r2SCAN+rVV10 predicts that C₉H₉NO₂ (P1̄, triclinic) has a m_h* (20° from b) of 14 mₑ, a m_h at 16° to [001] of 17 mₑ and a m_h at 18° to the (100) plane normal of 34 mₑ.